Calculated properties

When H2O(ads) on Rh(211) with an initial EtCp coverage of 1.7 per nm² (1.78 nm² cell) is calculated with RPBE//rev-vdW-DF2 (remark: the same calculation in rev-vdW-DF2 missed its lab check on clean surfaces), the adsorption energy (negative if bound) is -0.14 eV. We ran optB88-vdW//rev-vdW-DF2 on BH3 on Ir(211) with 3.7 preadsorbed B atoms per nm² (1.09 nm² cell) (remark: the same calculation in rev-vdW-DF2 missed its lab check on clean surfaces; a bond is so stretched that an adsorbate may be little more than its pieces; an adsorbed state may be short-lived) and found that its adsorption energy (negative if bound) is -2.78 eV. When CF2 adsorbed on the clean Ru(10-10) surface (coverage 1.09 per nm², intact) is calculated with r2SCAN+rVV10 (remark: this method missed its lab check; at best metastable, as a reacted form is lower in r2SCAN+rVV10), the adsorption energy (negative if bound) is -3.01 eV. When HCN adsorbed on Al/Co-terminated CoAl(110) precovered with 3.3 AlCl per nm² (0.91 nm² cell) is calculated with optB88-vdW//rev-vdW-DF2 (remark: the same calculation in rev-vdW-DF2 missed its lab check on clean surfaces), the adsorption energy (negative if bound) is -2.43 eV and the change in adsorption energy from the clean surface (positive if weaker) is -0.26 eV. When C2H6-adsorbed hydroxylated m-HfO2 (001) surface, 7.6 bridging OH groups/nm² (coverage 0.95 per nm², intact) is calculated with ωB97M-V//r2SCAN+rVV10 (remark: not checked against measurements), the adsorption energy (negative if bound) is -0.36 eV. We ran ωB97M-V//r2SCAN+rVV10 on SiH3(NMe2) adsorbed on Si(111), with one F on each top Si atom (coverage 0.87 per nm², intact) (remark: not checked against measurements; an idealized termination) and found that its adsorption energy (negative if bound) is -0.47 eV. When Co(iPr-amd)2 adsorbed on Co/Si-terminated CoSi(100) precovered with 10.2 H per nm² (1.56 nm² cell, iPr-amd: N,N'-diisopropylacetamidinate) is calculated with optB88-vdW//rev-vdW-DF2 (remark: the same calculation in rev-vdW-DF2 missed its lab check on clean surfaces; close to its periodic image, so may depend on the cell's size), the adsorption energy (negative if bound) is -2.38 eV and the change in adsorption energy from the clean surface (positive if weaker) is 2.04 eV. We ran r2SCAN+rVV10//rev-vdW-DF2 on CH3N(CH3)CH2C(CH3)O adsorbed on Al/Cu-terminated θ-CuAl2(101) (remark: the same calculation in rev-vdW-DF2 missed its lab check) and found that its adsorption energy (negative if bound) is -2.41 eV and its formation energy (against CH4(g), H2O(g), NH3(g) and H2(g)) is 3.70 eV. We ran rev-vdW-DF2 on MoOBr3 adsorbed on the Si-terminated Mo5Si3(110) surface (remark: this method missed its lab check) and found that its adsorption energy (negative if bound) is -3.66 eV and its formation energy (against Mo(s), HBr(g), H2O(g) and H2(g)) is -4.35 eV. We ran rev-vdW-DF2 on SiH4/C54-TiSi2(131) (Si/Ti-terminated, axis convention a < b < c) (remark: this method missed its lab check; some starts fell apart, so it may be short-lived) and found that its adsorption energy (negative if bound) is -1.11 eV. When CO adsorbed on Si-terminated Mo3Si(110) precovered with 3.0 CO per nm² (1.35 nm² cell) is calculated with rev-vdW-DF2 (remark: this method missed its lab check on clean surfaces), the adsorption energy (negative if bound) is -1.65 eV and the change in adsorption energy from the clean surface (positive if weaker) is 0.03 eV. We ran HSE06-D3//r2SCAN+rVV10 on CO2-adsorbed slab of hydroxylated β-Ga2O3(010) with 5.8 terminal OH and 5.8 bridging OH per nm² (coverage 0.73 per nm², intact) (remark: not checked against measurements) and found that its adsorption energy (negative if bound) is -0.32 eV.